{"compound": "a-InGaZnO4 (low density, 5.53 g/cc)", "system": "Zn atom (bonded to 4 O; 3.48 Å from the defect) at an O vacancy (charge +2; the missing O was bonded to 1 In, 2 Ga and 1 Zn; nearest metals In at 2.4 Å, Ga at 2.5 Å, Zn at 2.5 Å, Ga at 2.7 Å and Ga at 3.3 Å)", "method": "r²SCAN", "remark": "not checked against measurements; a learned potential made the glass; without the cell's charged background, about 0.2 eV higher per unit of positive charge; with the core hole its sign may differ", "initial-state Zn 1s core-level shift (CLS) from the mean Zn binding energy in the defect-free film [eV]": -0.11, "initial-state zinc 1s core-electron binding energy minus that of the same atom without the defect [eV]": -0.10}